near-interfacial O_i defect in an a-HfO2/a-In2O3 stack, 5.0 Å from interface 2 in a-In2O3, coordinated by 2 In and 1 O in the +2 charge state and by 3 In in the -2 charge state; HSE06 hybrid DFT (remark: one site in one model; a metastable level; the glass itself may hold the carrier; includes a wider rearrangement of the stack; the defect moves or rebonds away from this site; not converged with the cell's size; its depth differs with its charge; this method missed its lab check; includes rebonding); vertical CTL (+1 → 0) referenced to the VBM of a-In2O3 3.17 eV; structural relaxation energy after vertical charging, q = +1 to q = 0 2.33 eV; configuration coordinate displacement ΔQ for the +1/0 transition 42.2 amu^½ Å